* α-cristobalite SiO2(101) with 4.9 single silanols per nm², C atom (in C16H41HfN4; bonded to 2 H, N and C; one of 8 alike) of reacted Hf(NEt2)4 (turned into C16H41HfN4 (with H from the slab, on O)), coverage 0.61 per nm²: r²SCAN on r²SCAN+rVV10 geometries (remark: other products may be lower) Bader charge on C in the ground state 0.41 e, QTAIM charge of C in the presence of the core hole, including the hole's charge -0.73 e, gain in QTAIM electron population of the adsorbate due to the core hole (exaggerates the charge transfer) 0.06, highest minus lowest initial-state C 1s core-level shift (CLS) among like atoms 0.90 eV